Crystal & Method & Remark & n-type Schottky barrier height [eV] & p-type Schottky barrier height [eV] \\
\hline
film of cubic Ir(110) on orthorhombic InS(100) & r²SCAN+rVV10 with HSE06 band edges & this method failed a lab check: a barrier's change between two metals on one substrate & 0.341 & 1.55 \\